Computed values

formula; symmetry; theory; result; expt.
CsCl-type MnRh; -; WC; "density of states within about 0.2 eV of the Fermi level 0.748 states/eV per atom; mean Fermi velocity 4.072 10⁵ m/s; spin polarisation near the Fermi level 75.63 %; largest spin moment on one atom 3.301 μB"; MnRh (tetragonal CuAu (L1_0) type, P4/mmm): ordered moment 2.3 μB (for Mn, 77 K, neutron diffraction)
Sb2AgTe4; P3m1; HSE06; density of states within about 0.2 eV of the Fermi level 0.365 states/eV per atom; -